First-principles data

Calculations on a sheet of BiSbTe3 (P21/m) (2 layers) with SevenNet-l3i5+D3(BJ) (machine-learned potential) yield a cleavage energy Ecl of 0.4 J m-2.

With r2SCAN+D3(BJ), we obtain for a sheet of GeSSe (P3m1) (2 layers) a cleavage energy Ecl of 0.3 J m-2.

Calculations on an isolated sheet of ordered GeS0.5Se0.5 (P21/m) (3 layers) with rev-vdW-DF2 yield a cleavage energy Ecl of 0.5 J m-2.

With MACE-MPA-0+D3(BJ) (machine-learned potential), we obtain for an isolated sheet of Sb2SSeTe (P21/m) (2 layers) a cleavage energy Ecl of 0.4 J m-2.